Calculated properties

ordered Cs<sub>1.5</sub>Na<sub>0.5</sub>NpTe<sub>3</sub> (space group C2/m) by r2SCAN+rVV10 => energy above hull 35 meV/atom
amorphous antimony-tellurium (48 at.% Sb and 52 at.% Te) by r2SCAN with HSE06's shift (remark: a learned potential made the glass; this method failed a lab check: Tauc gap, between like materials) => computed Tauc gap 0.583 eV
Ti<sub>2</sub>VPt<sub>5</sub> (space group Ibam) by DFT (r2SCAN) => field gradient's asymmetry (V) 0.14
Cu<sub>2</sub>InBSe<sub>4</sub> (space group I-4) by GW (G0W0 from r2SCAN) => computed least direct gap 1.73 eV, computed band gap with spin-orbit coupling 1.67 eV, computed least direct gap with spin-orbit coupling 1.67 eV
P<sub>2</sub>Te<sub>2</sub>O<sub>9</sub> (space group Cc) by DFT (r2SCAN) => electron Frohlich coupling 6.34
YIr3Cu2 (space group P6/mmm) by DFT (r2SCAN) => field gradient Vzz (Ir) -23.9 ×10²¹ V/m², field gradient's asymmetry (Ir) 0.11, quadrupole coupling size (Ir) 471 MHz, highest NQR line (Ir) 236 MHz
ThCr2Si2-type KNi2Se2 (space group I4/mmm) by r2SCAN + SOC => orbital moments (spins along a, Se) 0.004 μB
Sr3Ag2Zn9 (space group Immm), neutral Ag vacancy, Ag-rich by DFT (r2SCAN) (remark: ends as Zn on Ag's site, 4.7 Å from a vacancy of Zn) => change of net moment 0.0 μB